First-principles data

r2SCAN ΔSCF on r2SCAN+rVV10 geometries predicts that a surface Ru atom (bonded to 6 Al and 4 Ru, and to 2 C of the adsorbate; 0.2 Å above the adsorbate-free surface's top heavy atom) beside reacted MgCp2 (split into C5H5Mg (on Al and Ru) and C5H5 (on Ru)) on bare RuAl (110) substrate (coverage 1.00 × 10¹⁴ cm⁻²) (remark: its lab check passed, but had no case like this; other products may be lower) has a binding energy offset of the ruthenium 3d5/2 photoemission peak from the substrate's own peak of 0.32 eV, a Ru 3d5/2 CLS in the initial-state approximation, relative to the substrate peak of 0.26 eV and a relaxation contribution to the Ru 3d5/2 chemical shift with respect to the substrate peak of 0.06 eV.